First-principles data

Calculations on ordered Cd$_{0.6}$Hg$_{0.4}$S$_{0.8}$Te$_{0.2}$ in #44 with PET-OMat-S (machine-learned potential) (remark: without LO-TO splitting) yield a highest phonon wavenumber at q = 0 (without LO–TO splitting) of 254 cm⁻¹.

With WC, we obtain for Ni$_{2}$In$_{3}$Bi in #42 (remark: doubtful: it includes the strain energy of another functional's geometry) a ΔH$_{f}$ of -0.10 eV atom⁻¹.

With SOGGA11, we obtain for Zr2AuIn3 in R-3m (on the lattice of Zr2AuAl3) a DOS near E$_{F}$ (about ±0.2 eV) of 0.432 states/eV per atom.

With optB88-vdW, we obtain for BaSr4Ca in Amm2 a DOS near E$_{F}$ (about ±0.2 eV) of 1.229 states/eV per atom.

Calculations on Mg$_{3}$In$_{2}$O$_{6}$ in #160 with HSE yield a calculated lowest direct band-gap energy E$_{dir}$ of 3.158 eV, a harmonic mean of the directional hole effective masses of 2.306 m_e, a G$_{VRH}$ of 53.39 GPa, a polycrystalline Young's modulus (Hill) of 141.9 GPa, an elastic tensor component C$_{11}$ of 226.8 GPa and an elastic tensor component C$_{12}$ of 138.9 GPa.

With HSE, we obtain for Sr$_{2}$NCl in #227 a calculated energy gap of 2.35 eV.

Calculations on SbTeSe$_{4}$ in #10 with r2SCAN+D3(BJ) yield a DOS near E$_{F}$ (about ±0.4 eV) of 0.344 states/eV per atom and a relative energy vs. C2/c ordering of -0.426 meV/atom.

With DSH, we obtain for SrLaF5 in P4/mmm a calculated lowest direct band-gap energy E$_{dir}$ of 10.41 eV.

Calculations on Si$_{2}$Te$_{3}$ in #162 with rev-vdW-DF2 yield a ΔH$_{f}$ of 0.02 eV atom⁻¹. Measurements on Si2Te3 (P-31c) find a formation enthalpy of -18.3 kcal/mol (mass spectrometry of vapour).

With HISS, we obtain for Pt$_{2}$RuAl$_{4}$ in #160 (keeping the Ni$_{2}$RuAl$_{4}$ lattice) (remark: doubtful: the average over energy may be far from the value at the Fermi level itself, and can even change the other way) a DOS near E$_{F}$ (about ±0.2 eV) of 0.349 states/eV per atom.

Calculations on TiHfZrTaSe$_{8}$ in #8 with optB88-vdW yield a DOS near E$_{F}$ (about ±0.4 eV) of 0.385 states/eV per atom.

With GGA-PBEsol, we obtain for Cs2CdZnF6 in Fm-3m a Poisson's ratio (Hill) of 0.308, a longitudinal sound velocity v$_{l}$ (polycrystalline) of 4.423 km/s, a speed of sound (shear waves, polycrystal) of 2.331 km/s and an elastic-constant Debye temperature T$_{D}$ of 307.0 K.

With GGA-PBEsol, we obtain for Ni13Co2 in C2/m a total magnetic moment per atom of 0.77 μB/atom.

With CHGNet 0.3.0 (machine-learned potential), we obtain for Mo2GaC in P-6m2 a volume per atom of 13.3 Å3/atom.

Calculations on ordered CaBiO$_{2}$I$_{0.25}$Br$_{0.75}$ in #8 (ε$_{biax}$ = -0.5% in the (010) plane) with GGA-PBEsol yield a volume per atom of 19.7 Å3/atom.

With PET-OMat-S (machine-learned potential), we obtain for SrCa$_{2}$Te$_{3}$ in #164 a G$_{VRH}$ of 21.81 GPa, a polycrystalline Young's modulus (Hill) of 54.19 GPa, an elastic tensor component C$_{11}$ of 61.94 GPa, an elastic tensor component C$_{12}$ of 18.70 GPa, an elastic tensor component C$_{13}$ of 24.02 GPa and an elastic tensor component C$_{33}$ of 57.99 GPa.

With r²SCAN, we obtain for Nb$_{4}$B$_{2}$TiSe in #187 a D$_{calc}$ of 7.059 g/cm³, an average nearest-neighbour interatomic distance of 2.395 Å, a unit-cell edge length a of 3.283 Å, a lattice parameter c of 13.11 Å and an average Ti-site bond length (12 nearest neighbors) of 3.093 Å.

Calculations on Mg$_{2}$NiGa$_{3}$ in #166 with r²SCAN yield a DOS near E$_{F}$ (about ±0.4 eV) of 0.332 states/eV per atom.

Calculations on V$_{2}$CoNiSi$_{2}$ in #115 (ε$_{biax}$ = +1% in the (001) plane) with optB88-vdW yield a DOS near E$_{F}$ (about ±0.2 eV) of 1.071 states/eV per atom and a largest single-site spin moment (m$_{max}$) of 0.312 μ_B.

Calculations on Nd$_{2}$InNO$_{3}$ in #107 with MACE-MPA-0 (machine-learned potential) (remark: without LO-TO splitting) yield a highest phonon wavenumber at q = 0 (without LO–TO splitting) of 616 cm⁻¹.

Calculations on LaHfNO$_{2}$ in #51 with r²SCAN yield a ΔH$_{f}$ of -3.10 eV atom⁻¹.

Calculations on KSc$_{2}$Cl$_{6}$ in #162 with optPBE-vdW yield a DOS near E$_{F}$ (about ±0.2 eV) of 1.082 states/eV per atom.

With SevenNet-0 (machine-learned potential), we obtain for ordered Ba$_{0.5}$Sr$_{0.5}$SnBr$_{6}$ in #166 (remark: doubtful: it relaxed to a cell whose proportions differ from the given one's by over 8%; without LO-TO splitting) a highest phonon wavenumber at q = 0 (without LO–TO splitting) of 200 cm⁻¹.

Calculations on Fe$_{6}$GaSn in #187 (keeping the Fe$_{6}$GaGe lattice) with GGA-PBEsol yield a total magnetic moment per atom of 1.54 μB/atom.